DFT results

r2SCAN+rVV10 run on amine-functionalized monoclinic HfO2(001) bearing 3.8 bridging NH2 and 3.8 bridging OH groups per square nanometer, bis(ethylcyclopentadienyl)ruthenium adsorbed, in-plane cell area 1.06 nm² (remark: crowded by its periodic images; the slab has a lower form) finished: shortest distance from the molecule's H to the surface's O = 2.24 Å, net Bader charge of the adsorbed molecule = 0.00 e